Computed values

| Crystal | Symmetry | Case | Method | Result |
|---|---|---|---|---|
| HfZrNbTe6 | - | nanosheet | r²SCAN | work function 4.66 eV |
| Ti3NbCo8 | P-4m2 | neutral Ti vacancy (next to 12 Co, 2 Nb and 2 Ti), 24-atom cell, from the pure elements | PET-OMat-S (machine-learned potential) | defect formation energy 2.88 eV |